DFT results

According to PET-OMat-S (machine-learned potential), TiFe3Al2 (P4/mmm) has an isotropic shear modulus μ (Hill approximation) of 85.73 GPa, a Young's modulus (Voigt–Reuss–Hill average) of 218.3 GPa, a C11 of 244.5 GPa, a C12 of 108.7 GPa, a C13 of 120.2 GPa and a C33 of 258.5 GPa.

According to PET-MAD-S 1.6 (machine-learned potential), rhombohedral Sn2Pb11Si (R3m) has an isotropic shear modulus μ (Hill approximation) of 12.39 GPa, a Young's modulus (Voigt–Reuss–Hill average) of 33.15 GPa, a C11 of 53.21 GPa, a C12 of 26.45 GPa, a C13 of 22.58 GPa and a C33 of 56.39 GPa.

At the MACE-MPA-0 (machine-learned potential) level, cubic CrFe3Se4 (P-43m) shows an isotropic shear modulus μ (Hill approximation) of 12.46 GPa, a Young's modulus (Voigt–Reuss–Hill average) of 33.28 GPa, a C11 of 53.41 GPa, a C12 of 23.68 GPa, a C44 of 11.08 GPa and a νH of 0.335.

At the MACE-MPA-0 (machine-learned potential) level, rhombohedral Mg4PdZn2 (R-3m) shows an isotropic shear modulus μ (Hill approximation) of 26.47 GPa, a Young's modulus (Voigt–Reuss–Hill average) of 67.50 GPa, a C11 of 92.78 GPa, a C12 of 41.77 GPa, a C13 of 21.36 GPa and a C33 of 96.45 GPa.

At the PET-OMat-S (machine-learned potential) level, tetragonal BaAg2SnSi (I4mm) shows an isotropic shear modulus μ (Hill approximation) of 26.36 GPa, a Young's modulus (Voigt–Reuss–Hill average) of 67.63 GPa, a C11 of 87.44 GPa, a C12 of 24.58 GPa, a C13 of 41.23 GPa and a C33 of 78.63 GPa.

According to MACE-MPA-0 (machine-learned potential), Dy3Zn3Si2Ge (P-62m) has an isotropic shear modulus μ (Hill approximation) of 38.92 GPa, a Young's modulus (Voigt–Reuss–Hill average) of 99.96 GPa, a C11 of 110.2 GPa, a C12 of 56.34 GPa, a C13 of 56.31 GPa and a C33 of 140.7 GPa.

According to DFT-r2SCAN, La5Cu4Al (P4/mmm) has an isotropic shear modulus μ (Hill approximation) of 23.20 GPa, a Young's modulus (Voigt–Reuss–Hill average) of 61.00 GPa, a C11 of 84.39 GPa, a C12 of 37.96 GPa, a C13 of 42.47 GPa and a C33 of 78.55 GPa.

According to PET-MAD-S 1.6 (machine-learned potential), tetragonal KLiZnS2 (I-4m2) has an isotropic shear modulus μ (Hill approximation) of 17.95 GPa, a Young's modulus (Voigt–Reuss–Hill average) of 45.30 GPa, a C11 of 85.96 GPa, a C12 of 4.54 GPa, a C13 of 12.72 GPa and a C33 of 56.74 GPa.